First-principles data

Formula; Space group; Functional; E_form [eV atom⁻¹]; expt.
AgMoO2(AsO4); Pca21; r²SCANh; -1.4; -
As2O7Zn2; C2/m, #12; HSE06; -1.4; -
NiCrO4 (nickel chromium oxide); Cmmm, #65; r2SCAN; -1.5; -
La2Os2I; C2/m; r²SCAN+rVV10; -0.7; -
Ta2CP; P63/mmc; r2SCAN; -0.8; -
NaZnAl3As4; P63mc; r2SCAN; -0.5; -
MgAl2Te4 (magnesium aluminum telluride); R-3m, #166; optB86b-vdW; -0.5; -
betaII-Li3O4V; -; r2SCAN; -2.6; -
LaNi intermetallic; Cmcm, #63; r2SCAN; -0.3; formation enthalpy = -0.257 eV/atom (CrB type)
Na7Lu3Ti2O12; C2/m; HSE06; -2.6; -
BeAs (beryllium arsenide); F-43m, #216; r²SCAN+rVV10; 0.1; -
AuI4KO12; P1, #1; r2SCAN; -0.5; -
ZrNbC2 (zirconium niobium carbide); R-3m, #166; r2SCAN; -0.8; -
Cl2N3Rb3; C2/m, #12; r2SCAN; -1.2; -
costibite CoSSb; Pmn2_1, #31; PBE; -0.4; -
NiAs-type NiBi; P63/mmc; r²SCAN+rVV10; 0.0; formation enthalpy = -7.7 kJ/mol (hexagonal, 298 K)